Computed values

Q: What does r2SCAN meta-GGA give for As3BIn3N [#160]?
A: The heat of formation is 0.47 eV atom⁻¹.

Q: What does DFT (PBEsol) give for Ga5PtZr3 [#189]?
A: The heat of formation is -0.71 eV atom⁻¹.

Task: estimate the LAK result for Al4BrClI2Te4 [#1] (remark: doubtful: it includes the strain energy of another functional's geometry).
Answer: heat of formation -0.85 eV atom⁻¹

Task: estimate the r2SCAN meta-GGA result for LaSnO2Br [Cm].
Answer: heat of formation -2.52 eV atom⁻¹

Q: What does mBEEF give for Ag2Cu7 [#162] (remark: doubtful: it includes the strain energy of another functional's geometry)?
A: The heat of formation is 0.09 eV atom⁻¹.

Task: estimate the rVV10 result for NbMo2S3Se3 [Cm].
Answer: heat of formation -0.85 eV atom⁻¹

Task: estimate the HSE06 hybrid DFT result for F6InTl [#148] (remark: doubtful: it includes the strain energy of another functional's geometry).
Answer: heat of formation -2.25 eV atom⁻¹

Task: estimate the DFT-LDA result for CdHg2MgS4 [#156] (remark: doubtful: it includes the strain energy of another functional's geometry).
Answer: heat of formation -0.72 eV atom⁻¹

Q: What does r²SCAN+rVV10 give for S2SeSnTaTe [#8]?
A: The heat of formation is -0.64 eV atom⁻¹.

Task: estimate the HSE06 hybrid DFT result for H6Li2Pt [#225].
Answer: heat of formation -0.43 eV atom⁻¹

Task: estimate the PET-MAD-S 1.6+D3(BJ) (machine-learned potential) result for Al7PSb6 [I-4m2].
Answer: heat of formation -0.26 eV atom⁻¹

Task: estimate the PET-MAD-S 1.6 (machine-learned potential) result for Pb3S6Se2Zn5 [#156].
Answer: heat of formation -0.76 eV atom⁻¹

Task: estimate the TM result for Hf2S2SnTe6Zr [#10] (remark: doubtful: it includes the strain energy of another functional's geometry).
Answer: heat of formation -0.87 eV atom⁻¹

Q: What does DFT (PBEsol) give for AlCl6Lu [#5] (remark: doubtful: it includes the strain energy of another functional's geometry)?
A: The heat of formation is -2.04 eV atom⁻¹.

Task: estimate the MS2 result for LaPtInO6 [P312] (remark: doubtful: it includes the strain energy of another functional's geometry).
Answer: heat of formation -1.62 eV atom⁻¹

Task: estimate the BEEF-vdW result for Al5BaNiPd [#44].
Answer: heat of formation -0.51 eV atom⁻¹